{"formula": "gas-phase reaction Be(OiPr)2 → Be(OH)(OiPr) + propene", "xc": "CCSD(T)//PBE0-D3(BJ)", "remark": "not checked against measurements", "activation enthalpy at 298 K (one step) [kJ/mol]": 269.1}